Simulation summary

Task: estimate the DFT (PBEsol) result for In3 S2 Te2 (space group C2/m, no. 12).
Answer: density of states N(E) averaged over approximately EF ± 0.2 eV 0.196 states/eV per atom